Computed values

- Ge<sub>3</sub>Si<sub>2</sub>Sn (P3m1): RPBE DOS within ~0.4 eV of E<sub>F</sub> 0.077 states/eV per atom
- Nb2CSn MAX phase (P63/mmc), neutral Nb vacancy, 32-atom cell: DFT-PBEsol DOS within ~0.4 eV of E<sub>F</sub> 0.516 states/eV per atom